DFT results

According to MACE-MPA-0 (machine-learned potential), Ge₂HfSi₂Zr (space group C2) has a lowest Γ-point phonon frequency excluding acoustic modes (imaginary reported as negative) of 101.8 1/cm. According to PBE+D3(BJ), GeSSe (space group P3m1) has a lowest Γ-point phonon frequency excluding acoustic modes (imaginary reported as negative) of 29.03 1/cm. According to PBE+D3, rutile magnesium fluoride (space group P4₂/mnm) (-2.4% biaxial strain parallel to (001)) has a lowest Γ-point phonon frequency excluding acoustic modes (imaginary reported as negative) of 66.31 1/cm. At the MACE-MPA-0 (machine-learned potential) level, tantalum gallium boride (TaGaB₄) (space group Pmmm) (remark: doubtful: it relaxed to a cell whose proportions differ from the given one's by over 8%) shows a lowest Γ-point phonon frequency excluding acoustic modes (imaginary reported as negative) of -41.06 1/cm. According to PBEsol, AsB₃Sb₂ (space group I4̄m2) has a lowest Γ-point phonon frequency excluding acoustic modes (imaginary reported as negative) of 115.8 1/cm. According to PET-OMAD-S (machine-learned potential), AlAs₃In₄Sb₂ (space group R3m) has a lowest Γ-point phonon frequency excluding acoustic modes (imaginary reported as negative) of 26.84 1/cm. According to PET-MAD-S 1.6 (machine-learned potential), ordered Zr₀.₅Ti₀.₅Si (space group Cmmm) has a lowest Γ-point phonon frequency excluding acoustic modes (imaginary reported as negative) of 46.69 1/cm. At the PBEsol level, wurtzite zinc telluride shows a lowest Γ-point phonon frequency excluding acoustic modes (imaginary reported as negative) of 44.36 1/cm.